Formula	Space group	Theory	Remark	Computed Eg [eV]
Ti2CoS3	#182	r2SCAN	not the ground state	0.00
Rh2CuPb	#225	LDA	-	0.00